Within PBE, an isolated sheet of Zr2VWS8 (remark: not the ground state) is found to have a computed Eg of 0.00 eV.
As measured, bulk MoIr (Pmma) has a band gap of 0 eV (a metal, no gap). Within r2SCAN, the (110) facet of B19 MoIr (#51) (10.6 Å thin film) is found to have a computed Eg of 0.00 eV.
In2GeCl3I3 (R3m) was studied in LDA, where its computed Eg equals 0.00 eV.
Within LDA, a (0001) surface slab of Au2Ag (thickness ≈ 14 Å, indexed as {111} in the underlying cubic cell, Ni substituted for the outermost Au) is found to have a computed Eg of 0.00 eV.